SrPSe₃ (space group P2₁/c), (001) in-plane biaxial strain of +1.5%, no out-of-plane cell relaxation by LAK => theoretical Eg^dir 2.725 eV
silica (space group Cmce), +1.5% uniaxial deformation along [010], cell otherwise fixed by BKS (force field) => strain energy Es 2.644 meV/atom, uniaxial tensile stress (negative in compression) 3.245 GPa
TiMo₃Al₂C₂ (space group P3m1), ε_[0001] = +2%, uniaxial by MACE-MPA-0 (machine-learned potential) => strain energy Es 4.251 meV/atom, uniaxial tensile stress (negative in compression) 5.157 GPa
Li2BiAsO6 (space group P4/m), at 6 GPa by DFT (PBE) => lattice parameter a 5.264 Å, c 3.955 Å, crystal density 5.966 g cm⁻³, mean distance to the closest neighbouring atom 1.972 Å, average As-site bond length (6 nearest neighbors) 1.877 Å
PbGe₃Si₂N₈ (space group Pm), ε_[010] = -3.6%, uniaxial by PW91 => effective mass of electrons 0.36 m_0
ordered ZnS₀.₂Se₀.₄Te₀.₄ (space group R3m) by DFT (PBE) (remark: doubtful: the differences between the cells may be largely numerical noise or rounding) => hole effective mass (harmonic mean over directions) 0.201 m_0
tantalum nitride (space group P6₃/mmc), biaxial ε∥ = -3%, (0001) plane by DFT (r2SCAN) (remark: without LO-TO splitting) => ω_max(Γ) 582 cm⁻¹
ordered Mg₀.₅Cd₁.₅CuO₃ (space group P3m1) by DFT (r2SCAN) => cell volume per atom 13.6 Å³ per atom
PbCdSSe (space group P4/mmm) by DFT (PBE) => density of states within about 0.2 eV of the Fermi energy 0.146 states/eV per atom
ordered Hf₀.₂₅Zr₀.₇₅S₂ (space group Amm2) by SevenNet-0 (machine-learned potential) => Voigt–Reuss–Hill shear modulus 19.38 GPa, isotropic Young's modulus in the Voigt–Reuss–Hill (VRH) scheme 55.08 GPa, polycrystalline Poisson's ratio ν (Hill average) 0.421, longitudinal wave velocity of the polycrystalline aggregate 5.468 km s⁻¹, vt (polycrystal) 2.023 km s⁻¹, Debye temperature ΘD from the average sound velocity 249.0 K
YGa₃ (space group Pm3̄m) by DFT (r2SCAN) => incompressibility 75 GPa
FeTeSe (space group Pmn2₁), ε_[010] = +0.75%, uniaxial by B3LYP => theoretical E_gap 1.74 eV